Simulation summary

La<sub>3</sub>IrBe<sub>3</sub>B<sub>2</sub> (P-62m) by r2SCAN meta-GGA => cell volume per atom 17.5 Å³ per atom
TlPb2As2 (R-3m) by rev-vdW-DF2 => cell volume per atom 27.8 Å³ per atom
CuGaSi<sub>2</sub>P<sub>4</sub> (I-42m) by HSE06+D3 => cell volume per atom 17.8 Å³ per atom
Ca2LaTi3N6 (Pmmn) by r2SCAN meta-GGA => cell volume per atom 13.4 Å³ per atom
Ta<sub>3</sub>Si<sub>2</sub>N<sub>6</sub> (P6<sub>3</sub>/mmc) by r2SCAN meta-GGA => cell volume per atom 10.8 Å³ per atom
SiAs<sub>4</sub>S<sub>4</sub> (I-4) by r2SCAN+rVV10 => cell volume per atom 24.8 Å³ per atom
KCuS (Pnma) by r2SCAN+rVV10 => cell volume per atom 28.6 Å³ per atom
BeGa<sub>2</sub>GeN<sub>4</sub> (I-4) by r2SCAN+rVV10 => cell volume per atom 10.2 Å³ per atom
Mg<sub>14</sub>CdZnO<sub>16</sub> (P4/mmm) by HSE06 hybrid DFT => cell volume per atom 9.6 Å³ per atom
Cs4Zn2SnGeTe8 (P-1) by r2SCAN+rVV10 => cell volume per atom 39.9 Å³ per atom
Sr<sub>3</sub>YO<sub>4</sub> (I-43m) by r2SCAN+rVV10 => cell volume per atom 15.9 Å³ per atom
TiGeWO<sub>6</sub> (Cmmm) by r2SCANh => cell volume per atom 10.3 Å³ per atom